Computed values

formula  space group  functional  result
Cd₃S₂Te  No. 8  DFT (PBEsol)  calculated band gap Eg 0.41 eV
In₂PAs  No. 156  DFT (PBEsol)  formation enthalpy 0.01 eV atom⁻¹